{"formula": "AlH3", "sg": "Cmcm", "case": "neutral H vacancy (site 4 of 4), 72-atom cell, Al-rich", "xc": "r²SCAN", "formation energy E_f [eV]": 1.29}
{"formula": "half-Heusler MgCuSb(110) slab", "case": "4.4 Å thick film", "xc": "r²SCAN", "γ_surf [J/m^2]": 0.79}
{"formula": "tetragonal AgIn₄(110) slab", "sg": "I4/m", "case": "19.5 Å thick film", "xc": "PBEsol", "average nearest-neighbor distance [angstrom]": 2.904, "separation of the film's two opposite outermost atomic planes [angstrom]": 18.27, "smallest interatomic separation [angstrom]": 2.852}
{"formula": "ZrSiO4", "sg": "I41/amd", "case": "Ag substituting for Si, 1 in 6", "xc": "PBEsol", "total spin moment ms of the cell [μB]": 0.999, "largest on-site spin moment [μB]": 0.241}
{"formula": "cubic CaYAuAg", "sg": "F4̄3m", "xc": "r2SCAN-L", "theoretical bandgap energy [eV]": 0.00}
{"formula": "monoclinic PbSn₄Te₅", "sg": "C2/m", "case": "antimony substituting for tin (site 2 of 2), substituted fraction x = 1/12", "xc": "PBEsol", "lattice constant a [angstrom]": 7.653, "b-axis length [angstrom]": 4.398, "lattice parameter c [angstrom]": 18.82, "average nearest-neighbor distance at the 6-coordinate dopant site [angstrom]": 3.099, "relative change in volume per atom [%]": -0.441}
{"formula": "AlVO4", "sg": "Pnc2", "case": "neutral Al-on-V antisite, 24-atom cell", "xc": "r2SCAN+rVV10", "theoretical gap between the highest occupied and lowest unoccupied levels [eV]": 0.412}
{"formula": "PdGaO2", "sg": "P63/mmc", "case": "neutral H interstitial, 32-atom cell", "xc": "r²SCAN", "maximum change in position of a host atom [angstrom]": 0.058}
{"formula": "rhombohedral B₄PAs₂Sb", "sg": "R3m", "xc": "HISS+SOC", "theoretical bandgap energy [eV]": 1.28}
{"formula": "trigonal BaNiO₂", "sg": "P3₁21", "xc": "HSE06", "bulk elastic modulus [GPa]": 91}
{"formula": "rhombohedral MgAl₂TiO₆", "sg": "R3", "case": "phosphorus substituting for oxygen (site 1 of 2), substituted fraction x = 1/24", "xc": "r2SCAN+D3(BJ)", "total spin moment ms of the cell [μB]": 1, "largest on-site spin moment [μB]": 0.415}
{"formula": "monoclinic RbH₄VO₂F₄", "sg": "C2/c", "case": "neutral vacant hydrogen site (site 1 of 2), 24-atom cell, chemical potentials of the pure elements", "xc": "HSE06", "remark": "doubtful: it includes the strain energy of another functional's geometry", "formation energy E_f [eV]": 1.57}
{"formula": "tetragonal AgCuCdSiTe₄", "sg": "I4̄", "case": "gallium substituting for cadmium, substituted fraction x = 1/5", "xc": "MACE-MPA-0+D3(BJ) (machine-learned potential)", "ΔE_sub [eV]": 0.40}
{"formula": "monoclinic LaNb₂Fe₉", "sg": "C2/m", "case": "titanium substituting for niobium, substituted fraction x = 1/6", "xc": "PBEsol", "remark": "doubtful", "D(E) averaged from about 0.4 eV below to about 0.4 eV above EF [states/eV per atom]": 1.151, "spin polarisation in the vicinity of the Fermi level [%]": -16.92, "total spin moment ms of the cell [μB]": 40.06, "largest on-site spin moment [μB]": 2.150}
{"formula": "monoclinic KInGe₂O₆(001) slab", "sg": "C2/c", "case": "8.2 Å thick film", "xc": "HISS", "theoretical smallest valence-to-conduction band gap at the same k-point [eV]": 3.142}
{"formula": "monoclinic InGaN₂", "sg": "Pc", "xc": "r²SCAN", "lattice constant a [angstrom]": 6.441, "b-axis length [angstrom]": 5.802, "lattice parameter c [angstrom]": 6.379}
{"formula": "Ca5VO6", "sg": "C2/m", "case": "S substituting for O (site 1 of 2), 1 in 24", "xc": "PBEsol", "remark": "not the ground state", "ΔE_sub [eV]": 3.27}
{"formula": "hexagonal Ca₃IrAl₃Si₂(101̄0) slab", "sg": "P6̄2m", "case": "5.9 Å thick film", "xc": "HSE06", "WF [eV]": 3.33}
{"formula": "La5RuSn2", "case": "(010) film, about 12 Å thick (on the ordered crystal's own axes), with Lu for the outermost La", "xc": "HSE06", "D(E) averaged from about 0.2 eV below to about 0.2 eV above EF [states/eV per atom]": 0.832}
{"formula": "rhombohedral YScCS(112̄0) slab", "sg": "R3m", "case": "7.1 Å thick film", "xc": "r²SCAN", "average nearest-neighbor distance [angstrom]": 2.283, "separation of the film's two opposite outermost atomic planes [angstrom]": 5.824, "smallest interatomic separation [angstrom]": 2.112}
{"formula": "rhombohedral BaRh₂Zn(112̄0) slab", "sg": "R3m", "case": "6.6 Å thick film", "xc": "rev-vdW-DF2", "WF [eV]": 3.30}
{"formula": "cubic PdNiSb", "sg": "F4̄3m", "case": "silicon substituting for antimony, substituted fraction x = 1/8", "xc": "BEEF-vdW", "D(E) averaged from about 0.4 eV below to about 0.4 eV above EF [states/eV per atom]": 0.720}
{"formula": "tetragonal V₂CuAl", "sg": "P4/mmm", "case": "neutral copper-on-vanadium antisite defect, periodic cell with 32 atoms", "xc": "r²SCAN", "average nearest-neighbor outward relaxation at the defect site [angstrom]": 0.006, "maximum change in position of a host atom [angstrom]": 0.061}
{"formula": "Y2Pd5Ag", "sg": "I4/mmm", "case": "neutral Y-on-Ag antisite, 32-atom cell, from the pure elements", "xc": "vdW-DF-cx", "remark": "doubtful: it includes the strain energy of another functional's geometry", "formation energy E_f [eV]": 0.96}